Formula	Space group	Method	Remark	Result
Ca3PIBr2	P4/mmm	r²SCAN	-	directionally averaged hole effective mass (harmonic mean) 0.428 m_e
TaLa2NaS4O2	P1	r²SCAN	-	directionally averaged hole effective mass (harmonic mean) 0.862 m_e; highest Gamma-point phonon wavenumber of the calculated cell 648.0 1/cm
Cs2Rb2KNa3S4	Fmm2	GGA-PBEsol	-	directionally averaged hole effective mass (harmonic mean) 1.607 m_e; Hill shear modulus 9.98 GPa; VRH Young's modulus 25.89 GPa; highest Gamma-point phonon wavenumber of the calculated cell 210.8 1/cm; mixing enthalpy with respect to P4mm CsRbNa2S2 and P4mm CsRbK2S2 12.29 meV atom⁻¹; polycrystalline Poisson's ratio ν (Hill average) 0.298
ordered Cd2PbS0.5Se2.5	P3m1	PBEsol+D3(BJ)	-	directionally averaged hole effective mass (harmonic mean) 1.075 m_e
BaTiN2 (barium titanium nitride)	P4/nmm	GGA-PBEsol	-	directionally averaged hole effective mass (harmonic mean) 0.868 m_e; Hill shear modulus 48.68 GPa; VRH Young's modulus 127.8 GPa; second-order elastic constant C11 196.1 GPa; second-order elastic constant C12 141.3 GPa
ZnBiS2I	C2/m	mTASK	doubtful	directionally averaged hole effective mass (harmonic mean) 0.854 m_e
NaO2Cl	Cmcm	r²SCAN	-	directionally averaged hole effective mass (harmonic mean) 2.307 m_e
BaGaInS4 (barium gallium indium sulfide)	P4/nbm	r²SCAN	-	directionally averaged hole effective mass (harmonic mean) 1.172 m_e